ordered Cs0.5Li1.5CdTe2 in I-4m2
functional: hybrid DFT (HSE06)
theoretical least direct gap: 2.40 eV

CuSrO2I in Cmcm
functional: hybrid DFT (HSE06)
theoretical least direct gap: 0.97 eV
density: 4.81 g/cm³

LuRbOF2 in P4/mmm
functional: hybrid DFT (HSE06)
theoretical least direct gap: 4.76 eV

MgTl2O2 in P-3m1
functional: hybrid DFT (HSE06)
theoretical least direct gap: 2.14 eV